First-principles data

compound, space group, functional, remark, result
Sr₂GeSiN₄, "I-4, No. 82", r2SCAN+D3(BJ), -, directional harmonic mean hole mass ⟨1/mh*⟩⁻¹ 1.313 m_e
CsLiS, "R-3m, No. 166", TASK, doubtful, directional harmonic mean hole mass ⟨1/mh*⟩⁻¹ 3.159 m_e
SrPbSe₂, "P4/mmm, No. 123", r2SCAN, -, directional harmonic mean hole mass ⟨1/mh*⟩⁻¹ 0.165 m_e
Ca4SbCl5, Immm, optB86b-vdW, -, directional harmonic mean hole mass ⟨1/mh*⟩⁻¹ 0.515 m_e
Mg₃Zn₄Se₇, "R3m, No. 160", r2SCAN, -, directional harmonic mean hole mass ⟨1/mh*⟩⁻¹ 0.447 m_e
Ag₃NbS₂Te₂, "C2, No. 5", r2SCAN, -, directional harmonic mean hole mass ⟨1/mh*⟩⁻¹ 0.739 m_e; isotropic shear modulus μ (Hill approximation) 8.44 GPa; Hill-averaged Young's modulus 23.84 GPa; Poisson's ratio from the Hill-averaged bulk and shear moduli 0.412; polycrystalline P-wave velocity 3.192 km s⁻¹
InAlO₃, "R-3, No. 148", r2SCAN+D3(BJ)-ATM, -, directional harmonic mean hole mass ⟨1/mh*⟩⁻¹ 2.150 m_e
RbVOBr₂Cl₂, "C2, No. 5", HSE06, doubtful: it relaxed to a cell whose proportions differ from the given one's by over 8%, directional harmonic mean hole mass ⟨1/mh*⟩⁻¹ 2.600 m_e; frequency of the highest optical mode at Γ in the computed cell 1114 cm^-1; RbVOBr₄–RbVOCl₄ mixing energy (C2 endmembers as reference) 2.860 meV atom⁻¹
LiBaSrO6I, R3, r2SCAN, doubtful, directional harmonic mean hole mass ⟨1/mh*⟩⁻¹ 1.464 m_e
BSi2P, I-42d, LDA, -, directional harmonic mean hole mass ⟨1/mh*⟩⁻¹ 0.295 m_e
FrCs₂I₂Br, "Cm, No. 8", r2SCAN, doubtful, directional harmonic mean hole mass ⟨1/mh*⟩⁻¹ 1.857 m_e
Cs₂ZnCl₄, "I4/mmm, No. 139", HLE16, doubtful, directional harmonic mean hole mass ⟨1/mh*⟩⁻¹ 2.349 m_e
Cu2CdSiSeSTe2, P1, LDA, -, directional harmonic mean hole mass ⟨1/mh*⟩⁻¹ 0.176 m_e; frequency of the highest optical mode at Γ in the computed cell 446.3 cm^-1; Cu₂CdSiS₂Te₂–Cu₂CdSiSe₂Te₂ mixing energy (C2 endmembers as reference) 0.330 meV atom⁻¹
Si₂STeSe₂, "Cm, No. 8", r2SCAN+rVV10, doubtful, directional harmonic mean hole mass ⟨1/mh*⟩⁻¹ 1.589 m_e
CuSbS₄, "C2/c, No. 15", LDA, doubtful: the gap is so narrow that the bands may be inverted, directional harmonic mean hole mass ⟨1/mh*⟩⁻¹ 0.818 m_e
CsKTe, "F-43m, No. 216", mBEEF, doubtful, directional harmonic mean hole mass ⟨1/mh*⟩⁻¹ 2.557 m_e
Cs₃Li₃As₂, "R-3m, No. 166", r2SCAN, -, directional harmonic mean hole mass ⟨1/mh*⟩⁻¹ 1.935 m_e
Be4SO3, Amm2, r2SCAN+rVV10, -, directional harmonic mean hole mass ⟨1/mh*⟩⁻¹ 0.496 m_e; BeO–BeS mixing energy (P42/mnm endmembers as reference) 259.8 meV atom⁻¹
NaLiSn₂Cl₆, "R3, No. 146", PBEsol, -, directional harmonic mean hole mass ⟨1/mh*⟩⁻¹ 1.649 m_e; isotropic shear modulus μ (Hill approximation) 4.88 GPa; Hill-averaged Young's modulus 13.29 GPa; second-order elastic constant C11 24.44 GPa; second-order elastic constant C12 17.45 GPa
LaRhF6, R-3, rev-vdW-DF2, doubtful: it relaxed to a cell whose proportions differ from the given one's by over 8%, directional harmonic mean hole mass ⟨1/mh*⟩⁻¹ 4.591 m_e
Ca2Bi2O7, C2/m, PBEsol, doubtful, directional harmonic mean hole mass ⟨1/mh*⟩⁻¹ 2.610 m_e
K₂PtS₂, "Cmc2₁, No. 36", PBEsol, doubtful, directional harmonic mean hole mass ⟨1/mh*⟩⁻¹ 1.839 m_e
NaAu₃HfTe₄, "P-43m, No. 215", PBEsol, -, directional harmonic mean hole mass ⟨1/mh*⟩⁻¹ 0.298 m_e
As₄SeS₃Cl₄, "Cm, No. 8", optB88-vdW, -, directional harmonic mean hole mass ⟨1/mh*⟩⁻¹ 1.905 m_e
YTeI, "P4/nmm, No. 129", LDA, -, directional harmonic mean hole mass ⟨1/mh*⟩⁻¹ 0.361 m_e
Zn₂AsBr, "I-42d, No. 122", r2SCAN+rVV10, -, directional harmonic mean hole mass ⟨1/mh*⟩⁻¹ 0.698 m_e
Tl₂PtIBr₅, "I4mm, No. 107", SCAN+rVV10, -, directional harmonic mean hole mass ⟨1/mh*⟩⁻¹ 0.773 m_e
ZnIn2SnO6, R-3, PBEsol, -, directional harmonic mean hole mass ⟨1/mh*⟩⁻¹ 1.486 m_e; isotropic shear modulus μ (Hill approximation) 57.22 GPa; Hill-averaged Young's modulus 150.6 GPa; second-order elastic constant C11 251.2 GPa; second-order elastic constant C12 126.0 GPa
LiCa2NTe, P4/mmm, revTPSS, -, directional harmonic mean hole mass ⟨1/mh*⟩⁻¹ 0.343 m_e
ZnTa₂O₆, "C2/m, No. 12", PBEsol, doubtful, directional harmonic mean hole mass ⟨1/mh*⟩⁻¹ 1.872 m_e
ScAuS₂, "R3m, No. 160", mBJ, -, directional harmonic mean hole mass ⟨1/mh*⟩⁻¹ 0.607 m_e
In₂SiGeO₆, "P31m, No. 157", r2SCAN+D3(BJ)-ATM, -, directional harmonic mean hole mass ⟨1/mh*⟩⁻¹ 0.962 m_e; frequency of the highest optical mode at Γ in the computed cell 853.3 cm^-1; InGeO₃–InSiO₃ mixing energy (P-31m endmembers as reference) -13.48 meV atom⁻¹